Computed values

compound  space group  system  theory  calculated energy gap [eV]
Lu₃Se₂SF₃  R32  -  DSH+SOC  2.96
BaLu2O4  Cmcm  -  HSE12s  4.68
Ga₆InP₅As₂  R3m  -  MN12-SX  1.11
Ba₂NaKBr₆  R3  +1.5% equibiaxial strain in (0001), other strain components zero  HISS  6.11